Crystal	Symmetry	Method	Result
BiRhRuO6	P2/c	r2SCAN+rVV10	V/N 11.5 Å3/atom
Ga3ZrO6 (gallium zirconium oxide)	C2/m	DFT (r2SCAN)	V/N 13.9 Å3/atom
Cr2ZrO4 (chromium zirconium oxide)	I4_1/a	DFT (r2SCAN)	E_form -2.66 eV per atom
ReMnB4 (rhenium manganese boride)	P-6m2	DFT (r2SCAN)	calculated density 9.30 g/cm3; E_hull (compound itself excluded from the hull) 64 meV per atom; cohesive energy (E_coh) 6.26 eV per atom; DOS(E_F) 0.22 per eV per atom